DFT results

At the PBEsol level, InGaSb2 [P3m1] (+2% uniaxial strain along [11-20], other dimensions held) shows a strain energy per atom of 2.921 meV per atom and a uniaxial stress (tension positive) of 1.518 GPa.